## Y<sub>2</sub>C<sub>2</sub>IBr, sheet
rSCAN results
remark: doubtful: it includes the strain energy of another functional's geometry
ΔE<sub>f</sub>: -1.29 eV atom⁻¹